First-principles data

We ran SevenNet-l3i5 (machine-learned potential) on the (11-20) surface plane of InGa2N2As in #156 (5.3 Å film) and found that its surface energy is 0.59 J/m2.
We ran r²SCAN on magnesium on the calcium site (MgCa) in Ca2LaAl9 in #166 (1 in 8) and found that its density of states within about 0.4 eV of the Fermi level is 0.411 states/eV per atom.
We ran GGA-PBEsol on ruthenium on the iridium site (RuIr) in Ba3Ir4Ge4 in #121 (1 in 12) and found that its density of states within about 0.4 eV of the Fermi level is 0.554 states/eV per atom.
When carbon on the nitrogen site (CN) (site 3 of 3) in AlB3N3As in #6 (1 in 12) is calculated with r²SCAN, the lattice constant a is 5.047 Å, the lattice constant b is 2.694 Å, the lattice constant c is 6.089 Å, the mean distance from the doped site to its 3 nearest neighbours is 1.520 Å and the change in volume per atom is 0.608 %.
We ran GGA-PBEsol on TiIr2Al8 in #71 (remark: doubtful: the average over energy may be far from the value at the Fermi level itself, and can even change the other way) and found that its density of states within about 0.4 eV of the Fermi level is 0.353 states/eV per atom.
We ran EAM (force field) on PdNiCu4 in #123 (remark: doubtful: it relaxed to a cell whose proportions differ from the given one's by over 8%) and found that its lowest optical phonon at the zone centre (negative if imaginary) is 72.74 cm⁻¹.
When a neutral vacancy on the tantalum sublattice (v(Ta)) in VTaO4 in #12 (36-atom cell) is calculated with LDA+U, the net spin moment of the cell is 7 μB and the largest spin moment on one atom is 1.698 μB.
We ran r²SCAN on MgYRh in Pnma and found that its volume is 20.6 Å³/atom.